| formula | symmetry | system | method | remark | result |
|---|---|---|---|---|---|
| MgZnO2 | Pmc21 | Nb on Mg's site, an ordered alloy | DD-RSH-CAM | less sure for a partly filled d or f shell; the host's gap may be too wide | transition level ε(3+/2+) measured from the VBM 3.62 eV; transition level ε(3+/2+) measured down from the CBM 2.11 eV; transition level ε(2+/+) measured from the VBM 4.33 eV; transition level ε(2+/+) measured down from the CBM 1.40 eV |
| wurtzite beryllium oxide | - | iron interstitial | HSE06 hybrid DFT | a lower state may be missing; less sure for a partly filled d or f shell; the host's gap may be too narrow; the guest may have taken a host atom's site; this method missed its lab check | transition level ε(3+/2+) measured from the VBM 1.59 eV; transition level ε(3+/2+) measured down from the CBM 7.97 eV; transition level ε(2+/+) measured from the VBM 4.36 eV; transition level ε(2+/+) measured down from the CBM 5.20 eV; transition level ε(+/0) measured from the VBM 6.33 eV; donor ionization energy (+/0) 3.23 eV |
| polar orthorhombic hafnia | Pca2_1 | substitutional carbon impurity at the oxygen site, on the O site with 4 Hf neighbours at a mean 2.18 Å, net spin 1 μB at charge +5 and 0 μB at charge +4 | DD-r2SCAN | it has rearranged away from the named sites; one charge is never the lowest (negative U); an unsure charge correction; a lower structure may be missing | transition level ε(5+/4+) measured from the VBM 2.01 eV; transition level ε(5+/4+) measured down from the CBM 4.87 eV |
| silicon | - | complex formed by substitutional indium and substitutional tellurium, in its lowest form at each charge | DD-r2SCAN | - | transition level ε(+/0) measured from the VBM 0.98 eV; dε(+1/0)/dP, referenced to the VBM -8 meV/GPa; pressure derivative of the (+1/0) level depth below the conduction-band minimum -9 meV/GPa |
| Ge_i in amorphous Ta2O5 | - | mean over cells' lowest sites | r2SCAN+rVV10 on r2SCAN geometries | not checked against measurements; a learned potential made the glass; a charge between them is left out, as it didn't stay on the guest | transition level ε(4+/2+) measured from the VBM 2.11 eV |
| an extra Co atom in amorphous SiOₓ with x = 1.75 | - | mean over cells' lowest sites | r2SCAN+rVV10 on r2SCAN geometries | not checked against measurements; the glass is a bond-switching model; charge or spin leaves the guest in some cells; inside a band | transition level ε(3+/2+) measured from the VBM -1.01 eV |
| β-gallium(III) oxide | - | complex formed by the hydrogen interstitial and the oxygen self-interstitial, net spin 1 μB at charge +2 and 0 μB at charge +1 | HSE06 hybrid DFT | the pair isn't bound at some charges | transition level ε(2+/+) measured from the VBM 0.88 eV; transition level ε(2+/+) measured down from the CBM 3.33 eV |
| 4H-silicon carbide | - | complex formed by a substitutional arsenic impurity at the silicon site and a substitutional vanadium impurity at the silicon site, in its lowest form at each charge | r2SCAN meta-GGA | not checked against measurements | transition level ε(+/0) measured from the VBM 1.33 eV; dε(+1/0)/dP, referenced to the VBM 12 meV/GPa; pressure derivative of the (+1/0) level depth below the conduction-band minimum -10 meV/GPa |
| α-quartz silica | - | complex formed by a substitutional carbon impurity at the oxygen site and the copper interstitial, net spin 2 μB at charge +1 and 1 μB at charge 0 | HISS | the spin is unsure; this method missed its lab check | transition level ε(+/0) measured from the VBM 3.82 eV; donor ionization energy (+/0) 5.15 eV |
| Ga3AlP4 | P-43m | silicon interstitial, an ordered alloy | DD-RSH-CAM | a lower state may be missing; the guest may have taken a host atom's site; this method missed its lab check | transition level ε(4+/2+) measured from the VBM 0.56 eV; transition level ε(4+/2+) measured down from the CBM 1.81 eV; transition level ε(2+/0) measured from the VBM 1.28 eV; transition level ε(2+/0) measured down from the CBM 1.09 eV |
| InAl3P4 | P-43m | Mo on In's site, an ordered alloy | HSE06 hybrid DFT | less sure for a partly filled d or f shell; the host's gap may be too narrow | transition level ε(+/0) measured from the VBM 1.36 eV; donor ionization energy (+/0) 1.05 eV; acceptor ionization energy (0/-) 1.90 eV; transition level ε(0/-) measured down from the CBM 0.51 eV |
| β-silicon nitride | - | complex formed by a substitutional titanium impurity at the silicon site and a nitrogen vacancy, on the N site with 3 Si neighbours at a mean 1.73 Å, net spin 0 μB at charge +3 and 1 μB at charge +2, in a metastable form at charge +2 | HISS | it has rearranged away from the named sites; one charge is never the lowest (negative U); this method missed its lab check | transition level ε(3+/2+) measured from the VBM 1.45 eV; transition level ε(3+/2+) measured down from the CBM 5.18 eV |